PSSc4Te2 (P2/m) by r²SCAN → unscreened plasma energy of free electrons 3.20 eV, least unscreened plasma energy over polarisations 1.91 eV, lowest plasmon 17.65 eV, sunlight absorbed by an opaque piece 57 %, daylight through a 10 nm film 46 %, width of hyperbolic range 0.55 eV
BaGaSbS4 (P21/m) by r2SCAN+rVV10 → mean Bader basin volume (Ba) 27.4 Å³, mean Bader basin volume (Ga) 11.7 Å³, mean Bader basin volume (Sb) 24.0 Å³, mean Bader basin volume (S) 31.2 Å³
Br2Cl6Cs3U (C2/m) by r2SCAN+U shifted to the HSE06 gap → calculated onset above band gap 0.01 eV, onset of direct absorption at 10 per μm 2.06 eV, direct absorption at 589 nm 9.0 per μm, efficiency of an ideal solar cell 0.5 μm thick by direct absorption 18.0 %
MgTiZn4 (Pmmm) by r²SCAN → formation energy -0.2 eV/atom
Pt2Sc2Sn (P4/mbm) by r²SCAN → plasma frequency 4.69 eV, rms Fermi velocity 5.41 ×10⁵ m/s, resistivity times mean free path 13.9 ×10⁻¹⁶ Ω m², lowest plasma frequency 3.57 eV, highest plasma frequency 6.37 eV, resistivity times mean free path along best axis 9.06 ×10⁻¹⁶ Ω m²
F6LaTi (Immm) by r2SCAN+U → volume 20 Å³/atom
Br6CsPbSb (P312) by r2SCAN+rVV10 → electron density of states mass 0.90 m_e, effective density of conduction states at 300 K 2.1e+19 per cm³, distance to the next conduction band 0.33 eV, hole mass 13 m_e, hole density of states mass 17 m_e, effective density of valence states at 300 K 1.8e+21 per cm³
F7Fe5O3 (C2) by r2SCAN+U → calculated least direct gap 0.87 eV